{"compound": "(0001)-oriented wurtzite-phase ZnO, surface-hydroxylated to 5.6 bridging OH groups/nm²", "system": "surface O atom (bonded to H and 2 Zn; accepting an H bond from O; 0.2 Å above the adsorbate-free surface's top heavy atom) beside the adsorbed product of the step O-InEt2* + H2O → O-InEt(OH)* + C2H6 (earlier: InEt3 binds at O-H and loses Et as C2H6), 0.92 nm⁻² coverage", "method": "r²SCAN ΔSCF on r²SCAN+rVV10 geometries", "remark": "its lab check passed, but had no case like this; the slab has an unscreened polarization field; the product may have lower forms", "relaxation contribution to the O 1s chemical shift with respect to the substrate peak [eV]": 1.02}